Simulation summary

At the DFT-PBE level, SnMg₄SiO₈ (space group C2/m) shows an εs of 9.7.
At the DFT-PBEsol level, GeSi₃C₄ (space group P3m1) (-1.5% biaxial strain in the (0001) plane) shows an εs of 10.6.
According to DFT-PBEsol, ZnMg₃O₄ (space group P4/mmm) (at 5 GPa) has an εs of 11.5.
According to PBE+D3(BJ), CsCl-type RbBr has an εs of 7.3. As measured, RbBr (Fm-3m) has a static permittivity of 4.7 (bulk).
At the DFT-PBEsol level, AgH (space group P6₃mc) shows an εs of 12.4.
At the PBE+D3(BJ) level, MoSeTe (space group P63mc) (-1% biaxial strain in the (0001) plane) shows an εs of 17.7.
At the DFT-PBEsol level, α-KHF₂ (space group I4/mcm) (-1.5% uniaxial strain along [110]) shows an εs of 5.9.
According to DFT-PBE, GaN (+3.6% shear strain between [0001] and [11-20]) has an εs of 10.9. In experiments on unstrained GaN (P63mc), the static permittivity is 9 (300 K).